Computed values

DFT-PBEsol gives BaSrCa₂O₈ [C2/m] (remark: doubtful: the cell and its end members may not have kept one structure) an energy of mixing from SrCaO4 and BaCaO4 in the C2/m structure of 11.01 meV/atom.